DFT results

ωB97M-V//r2SCAN+rVV10 run on amorphous HfO2 with 6.7 OH/nm², reaction Hf(NMe2)4 → HfC8H24N4(H)* (in which the surface's O-H bond parts, with what it took from the surface in brackets; Hf(NMe2)4 = tetrakis(dimethylamido)hafnium) at a full inhibitor layer of dichlorodimethylsilane (bound by SiMe2Cl2 + H* → SiC2H6Cl* + HCl; 3.3 per nm²), less one molecule per cell,, simulation cell cross-section 1.19 nm² (remark: not checked against measurements; a product has no bond to the surface, and might desorb; one patch of a glass that a learned potential made) finished: adsorbed-product state energy with respect to the isolated reactants = -0.69 eV
rev-vdW-DF2//r2SCAN+rVV10 run on F-terminated amorphous SiO2 (4.1 F nm⁻²), reaction F* + Hf(MeCp)2Me(OMe) → Me* + Hf(MeCp)2F(OMe) (Hf(MeCp)2Me(OMe) = methoxo(methyl)bis(methylcyclopentadienyl)hafnium), simulation cell cross-section 1.45 nm² (remark: not checked against measurements; one patch of a glass that a learned potential made; the slab has a lower form) finished: adsorbed-product state energy with respect to the isolated reactants = -1.30 eV, E(separated products) − E(separated reactants) = -0.80 eV, reaction energy for desorption of the gaseous product = 0.50 eV